pristine monoclinic HfO₂(1̄11), C atom (bonded to 3 C and Pt) of intact adsorbed Pt(MeCp)Me3, θ = 0.76 nm⁻² / r²SCAN ΔSCF on r²SCAN+rVV10 geometries (remark: not checked against measurements) / core-level C 1s binding-energy shift (relative to C bonded to 3 C and Pt in gaseous Pt(MeCp)Me3): -0.04 eV / initial-state part of the C 1s shift (relative to C bonded to 3 C and Pt in gaseous Pt(MeCp)Me3): 0.83 eV / final-state (screening) part of the C 1s shift (relative to C bonded to 3 C and Pt in gaseous Pt(MeCp)Me3): -0.87 eV
pristine TiN(100), C atom (in C9H24HfN3; bonded to 3 H and N; one of 3 alike) of the adsorbed product of the step Hf(NEtMe)4 → Hf(NEtMe)3* + NEtMe*, θ = 0.86 nm⁻² / r²SCAN ΔSCF on r²SCAN+rVV10 geometries (remark: not checked against measurements; the product may have lower forms; the hole is probably overscreened in this small cell) / core-level C 1s binding-energy shift (relative to C bonded to 3 H and N in gaseous Hf(NEtMe)4, a mean over 4 such atoms, after adding the adsorbate-free surface's work function): -1.36 eV / final-state (screening) part of the C 1s shift (relative to C bonded to 3 H and N in gaseous Hf(NEtMe)4, a mean over 4 such atoms, after adding the adsorbate-free surface's work function): -1.94 eV
bare Cu2O(111), C atom (bonded to O and 2 C) of intact adsorbed hexafluoroacetylacetone (enol), coverage 0.81 per nm² / PBEsol ΔSCF on r²SCAN+rVV10 geometries (remark: not checked against measurements; another termination may be more stable; the surface is metastable, as it has a lower form; includes a rearrangement of the slab; at best metastable, as a reacted form is lower; less sure, as electrons probably drifted into a level that the hole pulls down) / C 1s core-level shift (CLS) with respect to the C atom of the free Hhfac molecule that is bonded to O and 2 C and lies 1.31, 1.36 and 1.52 Å from its heavy neighbours: -2.81 eV
Si(111), with one H on each top Si atom, C atom (in C9H24HfN3; bonded to 3 H and N; one of 3 alike) of the adsorbed product of the step Si-H* + Hf(NEtMe)4 → Si-Hf(NEtMe)3* + HNEtMe, coverage 0.87 per nm² / HSE06 ΔSCF on r²SCAN+rVV10 geometries (remark: not checked against measurements; the product may have lower forms) / C 1s core-level shift (CLS) vs. C bonded to 3 H and N in gas-phase TEMAH, averaged over 4 such atoms: -0.17 eV
pristine AlN(101̄0), C atom (bonded to H and 2 C) of intact adsorbed hexafluoroacetylacetone (enol), θ = 1.08 nm⁻² / r²SCAN ΔSCF on r²SCAN+rVV10 geometries (remark: not checked against measurements; at best metastable, as a reacted form is lower) / C 1s core-level shift (CLS) referenced to C bonded to H and 2 C atoms in gas-phase hexafluoroacetylacetone (Hhfac): -2.15 eV / initial-state part of the C 1s shift (relative to C bonded to H and 2 C in gaseous Hhfac): -0.63 eV / final-state (screening) part of the C 1s shift (relative to C bonded to H and 2 C in gaseous Hhfac): -1.52 eV
low-cristobalite SiO₂ (101) facet terminated by single silanols at 4.9/nm², C atom (in C10H10O3Sc; bonded to H, 2 C and Sc; C-C 1.47 to 1.52 Å, C-Sc 2.31 Å) of the adsorbed product of the step O-Sc(C5H5)2* + O3 → O-Sc(C5H5)(C5H5O3)* (earlier: ScCp3 binds at O-H and loses Cp as CpH), θ = 0.61 nm⁻² / HSE06 ΔSCF on r²SCAN+rVV10 geometries (remark: not checked against measurements; the product may have lower forms) / core-level C 1s binding-energy shift (relative to C bonded to H, 2 C and Sc in gaseous ScCp3): -0.68 eV
gaseous carbon tetrachloride (CCl4), C atom (bonded to 4 Cl), isolated molecule / all-electron r²SCAN ΔSCF on r²SCAN+rVV10 geometries / C 1s core-level shift with respect to C bound to 4 H atoms in gaseous CH₄: 5.83 eV
4H-SiC(11̄00) with an overlayer of SiO₂, C atom (bonded to 3 Si at 1.78 to 1.79 Å; 3.4 Å from the defect's centre; 1.2 Å into the 4H-SiC from the interface) at interstitial C (charge -1; spin moment 1 μB; 1.2 Å into the amorphous SiO2 from the interface) in a stack / r²SCAN ΔSCF on HSE06 geometries (remark: atoms' shifts narrowly missed their lab check; one small model of the interface; the mean of any spin-split line) / C 1s BE shift (reference: mean peak position inside defect-free 4H-SiC): -2.31 eV